compound  system  method  remark  surface segregation energy from a substitutional site in bulk W, solute left at its as-cleaved site (negative if bound) [eV]
F at the W Σ3 (112) symmetric tilt GB with [1-10] tilt axis (bcc)  solute coverage of one atom per 0.74 nm²  r²SCAN  not checked against measurements  -5.98